(12-32)-oriented Bi₄Br₉Ca₁₂K₃Se₃ surface (space group R32) by r²SCAN → surface energy per unit area 0.41 J/m^2
(001)-oriented AlNTi₃ surface (space group Cmcm) by r²SCAN → surface energy per unit area 2.13 J/m^2
(11-21)-oriented Ni₂Si₃Zr₃ surface (space group P-62m), spin-restricted by r²SCAN → surface energy per unit area 1.68 J/m^2
(100)-oriented Ba₆Mg₂₃ surface (space group Fm-3m) by PBEsol → surface energy per unit area 0.61 J/m^2
(100)-oriented Ag₂Se₄SiZn surface (space group I222) by r2SCAN+rVV10 → surface energy per unit area 0.21 J/m^2
(001)-oriented CsGe₃Pt₄ surface (space group P4/mmm) by r2SCAN+rVV10 → surface energy per unit area 0.46 J/m^2
(111)-oriented Al₂Ir₄Sb₃Ta₃ surface (space group P-42m) by r2SCAN+rVV10 (remark: may be polar) → surface energy per unit area 1.98 J/m^2
(010)-oriented γ-caesium tin bromide surface by r2SCAN+rVV10 → surface energy per unit area 0.18 J/m^2